First-principles data

A defect pair of aluminum-site hafnium and an interstitial hydrogen atom (Hf_Al–Hᵢ) in sapphire (alumina) (net charge -1, near-C3 geometry, strictly C1) was studied in RPBE at r2SCAN's lattice, where its bond length H-Al (at the defect) equals 1.690 Å.

Within HSE06 at r2SCAN's lattice, a defect pair of arsenic-site oxygen and an interstitial hydrogen atom (O_As–Hᵢ) in zinc-blende aluminum arsenide (charge state 0, Cs symmetry) (remark: further local modes may be missing) is found to have a bond length H-Al (the shortest at the defect, 64-site cell, one k-point) of 1.682 Å and a mean distance from O to 2 Al neighbours (for the defect's O, 64-site cell, one k-point) of 1.875 Å.